Calculated properties

compound & symmetry & functional & remark & energy of mixing from AgInZrTe3 and AgInZrSe3 in the P21/m structure [meV/atom] \\
\hline
Ag2In2Zr2TeSe5 & Pm & HSE12 & doubtful: it includes the strain energy of another functional's geometry & 21.14 \\